{"formula": "hexagonal BN", "case": "N antisite on the B site (NB), at the measured lattice, charge -1, spin 1/2, about Cs symmetry, nucleus: B with 3 N at 1.42 to 1.45 Å, 5.25 Å from the atom with the most spin, mean of 2 alike", "xc": "HSE06", "remark": "a lower, rearranged state exists; in a test radical the isotropic part was over 25% off the all-electron value", "principal ¹¹B hyperfine value (smallest in size) [MHz]": 0.47, "principal ¹¹B hyperfine value (middle in size) [MHz]": 0.75, "principal ¹¹B hyperfine value (largest in size) [MHz]": 1.34, "core-polarization part of the isotropic ¹¹B hyperfine coupling [MHz]": -0.23}